Simulation summary

InGaZnO4 quenched into the amorphous state at 3 K ps⁻¹, O atom (of a hydroxyl; neighbours Ga at 1.93 Å (which has 4 O), In at 2.25 Å (5 O), Zn at 2.27 Å (4 O); H at 1.018 Å; 1.02 Å from the defect) at interstitial H (charge -1; as a hydroxyl; nearest metals Zn at 2.4 Å, Ga at 2.5 Å, In at 2.6 Å, In at 2.7 Å and Zn at 3.0 Å) by r²SCAN ΔSCF (remark: a learned potential made the glass; it may ionize in a larger cell; metals trap two of the electrons, and in HSE06 such forms are almost never as stable as charge +1; includes a lasting rearrangement of the glass; without the cell's charged background, about 0.2 eV higher per unit of positive charge) => core-level O 1s binding-energy shift (relative to its element's mean in the defect-free film) 1.40 eV